- Sr3Ga3Ge2TaO14 (space group P321): r²SCAN ω_max 836 cm⁻¹, ωLO,max at Γ 833 cm⁻¹, average phonon frequency 360 cm⁻¹, equivalent Debye temperature for the first phonon frequency moment 691 K, max. phononic bandgap width 40 cm⁻¹, zero-point energy (ZPE) 66.9 meV/atom
- MnCrVS₄ (space group Cm): r²SCAN (remark: may be too low, without LO-TO splitting) ω_max 365 cm⁻¹
- TbIr₂Ge₂ (space group P4/nmm): r²SCAN ω_max 298 cm⁻¹, average phonon frequency 146 cm⁻¹, equivalent Debye temperature for the first phonon frequency moment 281 K, max. phononic bandgap width 17 cm⁻¹, zero-point energy (ZPE) 27.2 meV/atom, specific heat cv at 298 K 0.172 J/(g K)
- MgTiN₂ (space group I4₁/amd): r²SCAN (remark: has imaginary modes; may be too low, without LO-TO splitting) ω_max 712 cm⁻¹
- NbV₂O₆ (space group P1): r²SCAN+U ω_max 879 cm⁻¹, ωLO,max at Γ 873 cm⁻¹, average phonon frequency 396 cm⁻¹, equivalent Debye temperature for the first phonon frequency moment 759 K, max. phononic bandgap width 0 cm⁻¹, zero-point energy (ZPE) 73.6 meV/atom
- BaLu₂O₄ (space group Cmcm): r²SCAN ω_max 607 cm⁻¹, ωLO,max at Γ 607 cm⁻¹, average phonon frequency 269 cm⁻¹, equivalent Debye temperature for the first phonon frequency moment 517 K, max. phononic bandgap width 14 cm⁻¹, zero-point energy (ZPE) 50.1 meV/atom
- AgC12N2H8Cl (space group C2): r²SCAN+rVV10 ω_max 3163 cm⁻¹
- IrAsS (space group Pca21): r²SCAN ω_max 399 cm⁻¹, average phonon frequency 249 cm⁻¹, equivalent Debye temperature for the first phonon frequency moment 478 K, max. phononic bandgap width 17 cm⁻¹, zero-point energy (ZPE) 46.4 meV/atom, specific heat cv at 298 K 0.219 J/(g K)
- phosphorus heptabromide (PBr₇) (space group Pnma): r²SCAN+rVV10 ω_max 485 cm⁻¹, ωLO,max at Γ 483 cm⁻¹, average phonon frequency 138 cm⁻¹, equivalent Debye temperature for the first phonon frequency moment 265 K, max. phononic bandgap width 214 cm⁻¹, zero-point energy (ZPE) 25.7 meV/atom
- Sn₂WO₅ (space group P2₁/c): r²SCAN+rVV10 ω_max 945 cm⁻¹, ωLO,max at Γ 945 cm⁻¹, average phonon frequency 326 cm⁻¹, equivalent Debye temperature for the first phonon frequency moment 625 K, max. phononic bandgap width 92 cm⁻¹, zero-point energy (ZPE) 60.6 meV/atom
- Ba₂CuWO₆ (space group I4/mmm): r²SCAN ω_max 820 cm⁻¹, average phonon frequency 302 cm⁻¹, equivalent Debye temperature for the first phonon frequency moment 579 K, max. phononic bandgap width 60 cm⁻¹, zero-point energy (ZPE) 56.1 meV/atom, specific heat cv at 298 K 0.328 J/(g K)
- CaPdF₄ (space group I4/mcm): r²SCAN ω_max 572 cm⁻¹, ωLO,max at Γ 567 cm⁻¹, average phonon frequency 267 cm⁻¹, equivalent Debye temperature for the first phonon frequency moment 511 K, max. phononic bandgap width 32 cm⁻¹, zero-point energy (ZPE) 49.6 meV/atom
- Ba₂TmCu₃O₆ (space group P4/mmm): r²SCAN (remark: may be too low, without LO-TO splitting) ω_max 645 cm⁻¹
- Ga₂CrVO₆ (space group R3): r²SCAN+U ω_max 695 cm⁻¹, ωLO,max at Γ 685 cm⁻¹, average phonon frequency 392 cm⁻¹, equivalent Debye temperature for the first phonon frequency moment 751 K, max. phononic bandgap width 0 cm⁻¹, zero-point energy (ZPE) 72.8 meV/atom
- silver tantalate (AgTaO₃) (space group R3̄): r²SCAN ω_max 785 cm⁻¹, ωLO,max at Γ 784 cm⁻¹, average phonon frequency 316 cm⁻¹, equivalent Debye temperature for the first phonon frequency moment 606 K, max. phononic bandgap width 30 cm⁻¹, zero-point energy (ZPE) 58.7 meV/atom
- CoCrS3 (space group P21/m): r²SCAN (remark: may be too low, without LO-TO splitting) ω_max 396 cm⁻¹